First-principles data

Formula  Symmetry  System  Functional  ΔHf [eV atom⁻¹]  lab value
NdCoGe  P4/nmm  -  DFT-r2SCAN  -0.61  -
LiGaO2  Fd-3m  -  DFT-r2SCAN  -2.18  -
HfCoGa  P-62m  no spin  DFT-r2SCAN  -0.49  -
orthorhombic RhLi7  Fmm2, no. 42  -  DFT-r2SCAN  0.00  -
orthorhombic BeHF  Cmc21, no. 36  -  r2SCAN+rVV10  -1.74  -
monoclinic strontium orthotitanate (Sr2TiO4)  P21/m, no. 11  -  DFT-r2SCAN  -3.28  Sr2TiO4 (I4/mmm): formation enthalpy = -2287.4 kJ/mol (298 K)
rhombohedral lead hafnate (PbHfO3)  R3c, no. 161  -  r2SCAN+rVV10  -2.82  -
cubic CaKSb  F-43m, no. 216  -  DFT-r2SCAN  -0.85  -
patrónite (vanadium tetrasulfide)  -  -  r2SCAN+D4  -0.67  -
cubic sulfur tetrabromide (SBr4)  P213, no. 198  -  r2SCAN+rVV10  0.00  -
hexagonal silver oxide  P-3m1, no. 164  -  DFT-PBE  0.04  Ag2O (Pn-3m): formation enthalpy = -31.05 kJ/mol, or -0.1073 eV/atom (298.15 K)
monoclinic VIrO4  Cc, no. 9  -  r2SCAN+rVV10  -1.82  -
hexagonal sodium orthoborate (Na3BO3)  P63/m, no. 176  -  DFT-r2SCAN  -2.12  -
PN2H  P212121  -  DFT-PBE  -0.35  -
laurionite (lead hydroxychloride)  -  -  r2SCANh  -1.29  formation enthalpy = -110.1 kcal/mol, or -1.194 eV/atom (laurionite)
LiMgNi4Ge2  P4/mmm  -  DFT-r2SCAN  -0.27  -